Simulation summary

In5AlAs2Sb4 (space group P3m1) by PBE => V/N 33.0 Å^3/atom